Relaxed structures from a DFT study of Ca on Ga's site at the threading mixed (a+c) dislocation in GaN (P63mc)

They can include metastable forms and reference structures, such as a clean host or a free molecule. Learned potentials proposed many of the starting structures, and made any amorphous part.

The defect in the dipole's cell (CaGa335N336, charge +1), relaxed in r2SCAN:
672
Lattice="19.2073 -19.3712 2.4399 18.9034 19.3712 -3.2153 0 0 10.3674" pbc="T T T"
N 21.721 9.217 -1.777
N 16.995 11.971 -1.828
N 23.351 11.999 -1.794
N 20.194 11.98 -1.743
N 15.591 14.813 -1.742
N 18.779 14.76 -1.631
N 21.948 14.764 -1.626
Ga 28.037 7.47 -1.536
Ga 13.711 10.107 -1.489
Ga 15.309 7.265 -1.355
Ga 26.453 10.176 -1.387
N 20.647 17.537 -1.418
N 17.48 17.562 -1.42
Ga 15.392 12.919 -1.257
Ga 26.611 4.735 -1.164
Ga 24.911 7.437 -1.22
Ga 16.917 10.098 -1.243
Ga 23.307 10.165 -1.184
Ga 24.949 12.924 -1.189
Ga 18.556 7.342 -1.131
Ga 21.759 7.393 -1.091
Ga 20.129 10.13 -1.137
Ga 18.606 12.891 -1.1
Ga 21.793 12.91 -1.081
Ga 23.497 4.665 -0.96
Ga 17.213 15.686 -0.96
Ga 20.33 4.615 -0.92
Ga 20.394 15.673 -0.92
Ga 28.6 2.11 -0.839
Ga 22.284 1.877 -0.652
Ga 25.424 1.957 -0.731
Ga 19.102 18.45 -0.699
Ga 35.348 0.967 -0.634
Ga 32.2 1.26 -0.643
Ga 19.132 1.826 -0.632
Ga 24.179 -0.87 -0.355
Ga 27.267 -0.726 -0.437
N 32.601 4.818 -0.424
N 7.084 4.644 -0.269
Ga 12.85 0.538 -0.126
Ga 34.178 3.784 -0.14
N 10.36 4.575 -0.095
Ga 26.185 -3.641 0
Ga 9.885 0.844 0.036
Ga 6.737 0.916 0.045
N 8.867 7.397 -0.04
Ca 29.684 -3.287 0.061
Ga 3.575 0.923 0.057
N 10.532 10.201 0.144
N 29.53 4.839 0.218
Ga 16.789 -3.796 0.307
Ga 5.448 3.699 0.271
Ga 8.658 3.665 0.343
N 12.126 7.315 0.252
Ga 28.012 -6.337 0.362
N 31.672 -4.544 0.385
N 13.734 4.397 0.426
N 27.971 7.492 0.404
Ga 7.213 6.47 0.469
N 13.739 10.151 0.481
Ga 11.932 3.571 0.572
Ga 31.193 4.203 0.618
N 15.338 7.268 0.616
N 26.405 10.197 0.557
N 12.207 -4.765 0.714
Ga 10.431 6.409 0.664
N 24.89 7.427 0.725
N 16.929 10.112 0.721
N 15.392 12.949 0.709
Ga 15.402 -6.582 0.82
N 26.587 4.701 0.779
Ga 29.597 6.646 0.849
N 18.571 7.326 0.831
N 20.123 10.135 0.819
N 23.282 10.173 0.766
N 24.9 12.955 0.759
Ga 31.363 -6.393 0.883
N 17.128 4.499 0.93
N 21.761 7.379 0.862
Ga 12.088 9.191 0.912
N 18.587 12.913 0.859
N 21.76 12.933 0.872
N 33.517 -1.697 1.023
N 20.36 4.581 1.039
N 23.518 4.629 0.992
Ga 13.679 6.279 1.044
Ga 28.018 9.296 1.04
N 17.153 15.719 1
N 20.34 15.707 1.036
N 30.395 -1.108 1.146
N 28.712 2.019 1.123
N 7.558 -7.377 1.224
Ga 13.848 -4.054 1.175
N 25.505 1.885 1.228
Ga 15.295 9.153 1.226
Ga 13.725 12.02 1.152
Ga 12.282 -6.575 1.32
N 9.232 -4.659 1.258
Ga 33.205 -3.603 1.317
N 35.354 1.009 1.324
N 32.182 1.271 1.308
N 16.008 1.639 1.348
N 19.166 1.781 1.327
N 22.332 1.838 1.305
Ga 26.498 6.548 1.286
Ga 24.882 9.259 1.328
N 19.047 18.492 1.255
Ga 28.181 3.851 1.357
Ga 16.961 6.39 1.415
Ga 18.524 9.192 1.421
Ga 16.958 11.968 1.389
Ga 23.35 11.998 1.44
Ga 10.697 -9.227 1.479
N 6.172 -4.601 1.494
N 27.384 -0.85 1.537
Ga 20.194 6.449 1.547
Ga 23.37 6.487 1.503
Ga 21.725 9.228 1.455
Ga 20.174 11.975 1.484
Ga 15.482 14.78 1.461
N 11.204 -1.98 1.559
N 21.075 -0.961 1.647
N 24.236 -0.917 1.601
Ga 15.59 3.512 1.581
Ga 18.729 14.741 1.591
Ga 21.92 14.75 1.604
N 8.064 -1.843 1.683
N 14.762 -1.364 1.697
N 17.899 -1.055 1.713
Ga 18.805 3.651 1.738
Ga 25.128 3.745 1.65
Ga 9.17 -6.495 1.768
Ga 10.836 -3.817 1.842
N 4.906 -1.826 1.765
Ga 35.154 -0.879 1.753
Ga 32.058 -0.65 1.827
N 12.833 0.572 1.803
Ga 21.992 3.702 1.751
N 34.127 3.832 1.793
Ga 17.438 17.53 1.8
Ga 20.612 17.515 1.809
N 23.031 -3.704 1.935
Ga 27.18 1.058 1.926
N 19.872 -3.746 2.01
N 26.261 -3.675 1.982
N 3.599 0.947 2.012
N 6.761 0.946 2
N 9.9 0.888 1.987
Ga 23.968 0.959 2.013
N 23.072 -14.722 2.128
Ga 7.776 -3.701 2.131
Ga 17.665 0.832 2.096
Ga 20.801 0.914 2.063
Ga 30.484 1.887 2.081
Ga 33.843 1.969 2.101
N 19.902 -14.721 2.187
N 21.626 -6.485 2.183
N 24.822 -6.455 2.173
N 16.771 -3.88 2.243
Ga 14.654 0.579 2.246
N 5.472 3.725 2.229
N 21.633 -11.979 2.269
N 24.831 -11.967 2.262
N 23.274 -9.222 2.264
N 26.493 -9.201 2.34
N 28.068 -6.415 2.346
Ga 4.648 -3.685 2.259
Ga 25.864 -1.791 2.321
Ga 29.034 -1.631 2.298
N 8.688 3.704 2.306
N 16.787 -14.657 2.369
N 18.478 -11.968 2.42
N 20.097 -9.246 2.352
N 18.478 -6.536 2.361
Ga 19.547 -1.881 2.428
Ga 22.705 -1.833 2.365
Ga 12.88 -1.397 2.402
Ga 9.71 -0.998 2.385
N 31.044 3.788 2.437
N 7.236 6.493 2.429
Ga 19.617 -18.45 2.529
Ga 16.389 -2.034 2.524
Ga 3.36 -0.919 2.497
Ga 6.529 -0.925 2.455
N 11.964 3.6 2.53
N 16.944 -9.251 2.604
N 29.633 -3.665 2.557
N 10.466 6.433 2.631
Ga 21.48 -15.682 2.726
N 15.349 -11.922 2.726
Ga 21.487 -4.619 2.68
Ga 24.663 -4.579 2.658
Ga 11.566 1.701 2.72
Ga 2.05 1.849 2.738
Ga 8.389 1.822 2.732
Ga 5.218 1.855 2.718
Ga 18.343 -15.677 2.83
Ga 23.239 -7.367 2.843
N 15.344 -6.556 2.758
N 31.369 -6.344 2.84
Ga 18.387 -4.681 2.847
Ga 27.9 -4.553 2.849
Ga 32.689 4.674 2.837
N 29.545 6.557 2.786
Ga 20.067 -12.918 2.936
Ga 23.226 -12.906 2.858
Ga 21.7 -10.151 2.936
Ga 24.876 -10.126 2.923
Ga 20.091 -7.408 2.943
Ga 26.439 -7.334 2.912
N 12.119 9.196 2.885
N 13.793 -9.233 2.992
N 13.73 -3.775 2.993
Ga 7.103 4.618 2.953
N 13.737 6.295 3.022
N 27.973 9.257 2.979
Ga 18.557 -10.161 3.107
Ga 28.087 -10.117 3.066
Ga 10.362 4.531 3.117
N 13.729 12.061 3.123
Ga 16.945 -12.883 3.16
N 12.209 -11.882 3.173
Ga 16.973 -7.434 3.222
Ga 29.685 -7.294 3.207
N 26.449 6.498 3.229
Ga 8.853 7.382 3.177
N 15.319 9.163 3.195
N 12.219 -6.521 3.259
Ga 15.32 -4.717 3.317
N 33.129 -3.565 3.283
N 28.093 3.751 3.301
N 24.857 9.24 3.274
Ga 15.423 -10.129 3.428
N 10.639 -9.197 3.42
N 16.984 6.376 3.38
N 18.535 9.192 3.381
N 21.718 9.218 3.407
Ga 10.493 10.193 3.361
N 16.969 11.989 3.357
N 20.184 11.984 3.441
N 23.347 12 3.39
N 15.485 14.835 3.433
Ga 31.373 -4.457 3.469
N 15.537 3.52 3.522
Ga 29.666 4.784 3.483
N 20.184 6.428 3.503
N 23.339 6.456 3.453
Ga 12.082 7.291 3.461
Ga 13.849 -12.765 3.565
N 25.063 3.694 3.594
N 18.746 14.765 3.551
N 21.936 14.765 3.557
Ga 13.845 -7.436 3.655
N 9.109 -6.455 3.711
N 35.104 -0.829 3.707
N 18.766 3.621 3.696
N 21.942 3.661 3.704
Ga 13.761 4.412 3.657
Ga 28.035 7.469 3.65
Ga 13.69 10.145 3.676
Ga 12.271 -10.09 3.846
N 10.739 -3.734 3.776
N 32.071 -0.588 3.765
Ga 15.303 7.278 3.824
Ga 26.452 10.175 3.797
N 20.636 17.538 3.765
N 17.454 17.569 3.76
N 27.073 1 3.875
N 30.294 1.379 3.912
Ga 16.907 10.109 3.938
Ga 15.361 12.938 3.927
Ga 12.354 -4.72 3.961
N 17.615 0.79 4.045
N 20.743 0.864 4.015
N 23.893 0.906 3.967
N 33.841 2.078 4.049
Ga 26.609 4.731 4.023
Ga 24.911 7.435 3.963
Ga 20.125 10.133 4.045
Ga 23.306 10.165 3.999
Ga 24.947 12.924 3.995
Ga 10.713 -7.405 4.113
N 7.706 -3.652 4.077
Ga 17.082 4.55 4.142
Ga 18.553 7.346 4.051
Ga 21.758 7.393 4.092
Ga 18.593 12.896 4.083
Ga 21.788 12.91 4.103
N 4.589 -3.645 4.21
N 28.94 -1.751 4.231
Ga 33.457 -1.753 4.215
N 14.615 0.549 4.178
Ga 23.499 4.659 4.223
Ga 17.177 15.696 4.209
N 22.642 -1.888 4.317
N 25.787 -1.846 4.272
N 12.825 -1.325 4.337
N 9.649 -0.946 4.344
Ga 20.33 4.615 4.263
Ga 20.38 15.674 4.261
N 19.492 -1.938 4.381
N 6.468 -0.878 4.41
Ga 25.434 1.934 4.444
Ga 28.576 2.097 4.355
N 19.633 -18.422 4.485
Ga 7.581 -7.374 4.466
Ga 9.26 -4.684 4.503
N 16.384 -2.114 4.474
N 3.303 -0.878 4.451
Ga 35.343 0.962 4.55
Ga 22.286 1.874 4.53
Ga 19.092 18.451 4.483
N 21.429 -4.665 4.631
N 24.615 -4.62 4.615
Ga 30.314 -0.5 4.59
Ga 32.229 1.228 4.556
Ga 15.983 1.714 4.571
Ga 19.132 1.825 4.551
N 21.494 -15.659 4.679
Ga 6.162 -4.615 4.73
Ga 27.277 -0.767 4.741
N 11.502 1.786 4.677
N 1.999 1.889 4.691
N 5.171 1.896 4.673
N 8.348 1.871 4.689
N 18.338 -15.65 4.78
N 23.234 -12.889 4.812
N 23.219 -7.386 4.799
N 18.307 -4.743 4.791
N 27.861 -4.556 4.806
Ga 11.15 -2.068 4.792
Ga 24.185 -0.877 4.829
N 32.561 4.774 4.764
N 20.054 -12.904 4.885
N 21.684 -10.151 4.887
N 24.884 -10.12 4.881
N 20.044 -7.432 4.89
N 26.448 -7.342 4.88
Ga 8.031 -1.877 4.91
Ga 14.732 -1.283 4.935
Ga 17.874 -0.994 4.936
Ga 21.039 -0.921 4.874
N 7.084 4.647 4.915
N 28.116 -10.107 5.033
Ga 4.875 -1.848 4.993
Ga 34.167 3.775 5.046
N 16.903 -12.874 5.102
N 18.517 -10.167 5.052
Ga 12.85 0.539 5.057
N 10.359 4.576 5.088
N 8.869 7.404 5.145
Ga 18.096 -17.513 5.241
N 16.901 -7.473 5.165
N 29.721 -7.283 5.184
Ga 19.851 -3.709 5.242
Ga 22.986 -3.674 5.159
Ga 26.158 -3.621 5.201
Ga 9.884 0.844 5.219
Ga 3.573 0.923 5.241
Ga 6.736 0.917 5.229
N 15.2 -4.811 5.254
N 10.54 10.22 5.335
Ga 19.952 -14.757 5.422
Ga 23.108 -14.749 5.358
N 15.357 -10.165 5.37
Ga 21.62 -6.461 5.416
Ga 24.796 -6.429 5.404
N 31.278 -4.369 5.448
Ga 29.403 -3.527 5.414
N 29.547 4.821 5.413
N 12.125 7.316 5.435
N 13.757 -12.859 5.504
Ga 21.661 -11.99 5.502
Ga 24.84 -11.976 5.489
Ga 23.276 -9.214 5.494
Ga 16.79 -3.797 5.49
Ga 5.447 3.7 5.454
Ga 8.657 3.666 5.527
Ga 16.851 -14.722 5.607
Ga 20.119 -9.24 5.589
Ga 26.474 -9.192 5.562
N 13.769 -7.476 5.594
Ga 18.495 -6.51 5.603
Ga 28.014 -6.391 5.587
N 13.732 4.397 5.608
N 27.977 7.487 5.588
N 13.749 10.131 5.648
Ga 18.524 -11.992 5.659
Ga 7.214 6.474 5.653
N 26.408 10.195 5.741
N 12.207 -10.131 5.785
Ga 16.986 -9.268 5.847
Ga 11.931 3.571 5.755
Ga 10.43 6.41 5.848
N 15.339 7.262 5.796
N 12.206 -4.766 5.898
Ga 31.182 4.105 5.86
N 24.888 7.431 5.908
N 16.931 10.11 5.904
N 23.283 10.174 5.949
N 15.408 12.954 5.901
N 24.902 12.954 5.943
Ga 15.401 -11.976 5.972
Ga 15.401 -6.583 6.004
Ga 31.289 -6.294 5.997
N 26.583 4.711 5.962
Ga 29.605 6.632 6.035
N 18.57 7.326 6.013
N 21.758 7.381 6.045
N 20.124 10.135 6.002
N 18.596 12.915 6.042
N 10.648 -7.429 6.051
N 17.126 4.497 6.112
Ga 12.088 9.189 6.097
N 21.764 12.933 6.056
Ga 13.849 -9.263 6.236
N 33.464 -1.668 6.184
N 20.355 4.583 6.222
N 23.508 4.639 6.172
Ga 13.679 6.277 6.228
Ga 28.021 9.291 6.223
N 17.208 15.732 6.169
N 20.358 15.709 6.216
N 28.635 2.041 6.293
Ga 13.776 11.952 6.341
Ga 12.276 -11.921 6.416
N 7.556 -7.378 6.408
N 9.23 -4.659 6.442
Ga 13.848 -4.055 6.359
N 25.461 1.913 6.399
Ga 15.306 9.137 6.41
N 19.059 18.496 6.436
Ga 12.281 -6.576 6.504
Ga 33.118 -3.543 6.482
N 30.292 -0.46 6.492
N 35.355 1.022 6.511
N 32.248 1.349 6.481
N 16.005 1.639 6.531
N 19.159 1.782 6.509
N 22.315 1.844 6.486
Ga 28.179 3.866 6.549
Ga 26.498 6.554 6.47
Ga 24.883 9.261 6.511
Ga 16.962 6.386 6.599
Ga 18.528 9.189 6.604
Ga 21.726 9.229 6.638
Ga 16.976 11.96 6.576
Ga 23.353 11.998 6.624
Ga 10.697 -9.229 6.663
N 6.168 -4.601 6.677
N 11.203 -1.98 6.742
N 27.257 -0.756 6.657
Ga 20.193 6.45 6.73
Ga 23.367 6.493 6.687
Ga 20.181 11.973 6.668
Ga 15.597 14.785 6.663
N 21.061 -0.958 6.83
N 24.203 -0.904 6.782
Ga 15.589 3.511 6.765
Ga 25.115 3.764 6.831
Ga 18.762 14.741 6.777
Ga 21.931 14.75 6.788
N 4.902 -1.826 6.948
N 8.062 -1.844 6.866
N 14.759 -1.365 6.88
N 17.893 -1.055 6.897
Ga 35.139 -0.864 6.935
Ga 18.803 3.651 6.921
Ga 21.985 3.707 6.935
Ga 9.17 -6.496 6.952
Ga 10.835 -3.818 7.025
Ga 32.097 -0.578 7.024
N 12.831 0.571 6.986
N 34.143 3.866 6.979
Ga 17.458 17.538 6.989
Ga 20.622 17.517 6.993
N 23.006 -3.702 7.114
N 26.175 -3.638 7.148
Ga 27.106 1.107 7.115
Ga 30.37 1.536 7.147
N 18.045 -17.463 7.194
N 19.863 -3.747 7.193
N 3.598 0.946 7.196
N 6.76 0.945 7.183
N 9.899 0.887 7.17
Ga 20.791 0.916 7.246
Ga 23.944 0.97 7.196
N 23.071 -14.722 7.312
Ga 7.774 -3.702 7.314
Ga 28.928 -1.461 7.319
Ga 17.66 0.832 7.28
Ga 33.86 2.013 7.301
N 19.898 -14.722 7.371
N 24.832 -11.963 7.446
N 23.274 -9.222 7.448
N 21.624 -6.486 7.368
N 24.823 -6.448 7.362
N 16.767 -3.881 7.427
Ga 4.643 -3.686 7.442
N 29.326 -3.39 7.351
Ga 14.652 0.578 7.429
N 5.473 3.724 7.412
N 21.632 -11.979 7.453
N 20.095 -9.248 7.536
N 26.496 -9.187 7.524
N 18.475 -6.539 7.545
N 28.08 -6.382 7.54
Ga 22.687 -1.832 7.547
Ga 25.832 -1.761 7.515
N 8.688 3.703 7.489
N 16.776 -14.664 7.55
N 18.473 -11.972 7.603
Ga 19.539 -1.882 7.611
Ga 12.878 -1.398 7.585
Ga 9.709 -0.999 7.569
Ga 6.527 -0.925 7.638
N 7.237 6.493 7.613
Ga 19.614 -18.453 7.712
Ga 16.385 -2.035 7.708
Ga 3.356 -0.919 7.68
N 11.964 3.599 7.713
N 31.061 3.78 7.674
N 16.939 -9.257 7.788
Ga 24.632 -4.571 7.85
N 10.466 6.43 7.814
Ga 21.478 -15.682 7.909
N 15.335 -11.938 7.912
N 15.343 -6.559 7.942
Ga 21.475 -4.62 7.865
Ga 11.565 1.7 7.903
Ga 2.05 1.849 7.921
Ga 8.388 1.821 7.916
Ga 5.217 1.855 7.901
Ga 18.338 -15.679 8.013
Ga 23.226 -12.904 8.041
Ga 23.24 -7.367 8.028
N 31.422 -6.339 7.992
Ga 18.382 -4.684 8.031
Ga 27.846 -4.469 7.989
Ga 32.68 4.697 8.011
N 29.545 6.564 7.97
Ga 20.064 -12.919 8.119
Ga 21.7 -10.151 8.12
Ga 24.879 -10.12 8.107
Ga 20.09 -7.41 8.127
Ga 26.45 -7.316 8.11
Ga 7.103 4.617 8.137
N 12.125 9.19 8.069
N 13.791 -9.236 8.175
N 13.729 -3.777 8.177
N 13.738 6.29 8.206
N 27.973 9.259 8.163
Ga 16.94 -12.888 8.343
Ga 18.555 -10.163 8.29
Ga 28.09 -10.106 8.25
Ga 10.362 4.53 8.301
N 13.784 11.985 8.308
N 12.206 -11.887 8.354
Ga 16.97 -7.439 8.406
Ga 29.698 -7.263 8.399
N 12.219 -6.522 8.443
N 33.258 -3.533 8.446
N 26.448 6.503 8.413
Ga 8.855 7.381 8.36
N 15.336 9.139 8.38
Ga 15.318 -4.72 8.502
N 28.094 3.763 8.488
N 24.858 9.242 8.457
Ga 10.495 10.197 8.537
Ga 15.417 -10.14 8.612
N 10.641 -9.199 8.604
Ga 29.683 4.775 8.641
N 16.989 6.368 8.564
N 23.338 6.46 8.636
Ga 12.082 7.288 8.645
N 18.543 9.185 8.565
Ga 13.832 -12.796 8.746
N 15.538 3.518 8.707
N 20.186 6.426 8.686
Ga 13.844 -7.439 8.839
N 25.057 3.711 8.777
Ga 13.761 4.409 8.842
N 9.11 -6.457 8.894
Ga 31.868 -4.72 8.9
N 35.125 -0.82 8.888
N 32.101 -0.577 8.949
N 18.767 3.619 8.88
N 21.941 3.664 8.889
Ga 12.271 -10.096 9.03
N 10.74 -3.735 8.96
Ga 12.354 -4.722 9.144
N 27.051 1.061 9.077
N 30.311 1.398 9.088
N 28.827 -1.456 9.178
N 17.615 0.79 9.229
N 20.741 0.867 9.2
N 23.889 0.918 9.154
Ga 10.714 -7.407 9.296
N 7.709 -3.653 9.26
N 33.84 2.087 9.256
Ga 17.085 4.546 9.327
N 4.596 -3.645 9.392
Ga 33.49 -1.721 9.441
N 14.615 0.549 9.362
N 22.637 -1.883 9.501
N 25.781 -1.821 9.475
N 12.825 -1.326 9.521
N 9.651 -0.947 9.528
Ga 7.583 -7.376 9.649
N 19.49 -1.936 9.566
N 3.308 -0.877 9.634
N 6.47 -0.878 9.594
N 19.633 -18.422 9.668
Ga 9.262 -4.685 9.686
N 16.384 -2.114 9.658
Ga 30.305 -0.481 9.73
N 21.425 -4.662 9.816
N 24.598 -4.609 9.808
Ga 15.983 1.713 9.755
N 21.495 -15.659 9.862
Ga 6.167 -4.616 9.914
N 27.802 -4.561 9.921
N 11.502 1.786 9.861
N 2.002 1.89 9.874
N 5.173 1.895 9.856
N 8.349 1.87 9.872
N 18.342 -15.645 9.962
N 23.235 -12.889 9.995
N 23.22 -7.385 9.983
N 18.306 -4.741 9.975
Ga 11.151 -2.069 9.976
N 20.057 -12.902 10.069
N 21.686 -10.15 10.071
N 24.884 -10.122 10.064
N 20.046 -7.43 10.074
N 26.449 -7.351 10.068
Ga 8.033 -1.878 10.094
Ga 14.732 -1.283 10.119
Ga 17.873 -0.993 10.12
Ga 21.037 -0.919 10.058
N 18.52 -10.162 10.235
N 28.119 -10.107 10.216
Ga 4.879 -1.848 10.177
N 16.912 -12.862 10.285
N 16.903 -7.469 10.348
Ga 22.983 -3.669 10.345
Ga 18.099 -17.509 10.424
N 29.743 -7.265 10.369
N 15.201 -4.81 10.439
Ga 19.849 -3.707 10.426
Ga 23.109 -14.749 10.541
Ga 19.956 -14.755 10.605
N 15.362 -10.155 10.552
Ga 21.622 -6.459 10.598
Ga 24.8 -6.425 10.579
N 13.766 -12.835 10.684
Ga 21.663 -11.989 10.686
Ga 24.84 -11.976 10.671
Ga 23.278 -9.213 10.677
Ga 26.476 -9.192 10.744
Ga 16.863 -14.706 10.793
Ga 18.53 -11.985 10.843
Ga 20.123 -9.237 10.772
N 13.769 -7.474 10.778
Ga 18.497 -6.508 10.786
N 12.208 -10.126 10.969
Ga 16.99 -9.263 11.029
Ga 15.407 -11.965 11.151
N 10.649 -7.427 11.235
Ga 13.85 -9.261 11.419
Ga 12.278 -11.918 11.597
N 18.049 -17.459 12.378
